* MgO (Fm-3m), Ga on Mg's site next to a vacancy of Mg, charge +1, spin 1, about C2v symmetry, nucleus: Mg with 6 O at 2.04 to 2.15 Å, 2.15 Å from the atom with the most spin, mean of 4 alike: r²SCAN on HSE06 geometries ²⁵Mg quadrupolar coupling constant CQ 2.29 MHz, Voronoi spin population of the atom -0.005 electrons